Simulation summary

formula & symmetry & theory & Drude plasma energy ħΩ_p [eV] & Fermi-surface rms average of vF [×10⁵ m/s] & λ × ρ0 [×10⁻¹⁶ Ω m²] & ħω_p,min [eV] & largest principal plasma frequency [eV] & resistivity–mean free path product along the best axis [×10⁻¹⁶ Ω m²] \\
\hline
CuRhSe4 & C2/m & r2SCAN meta-GGA & 2.66 & 4.51 & 33.6 & 1.97 & 2.95 & 29.1 \\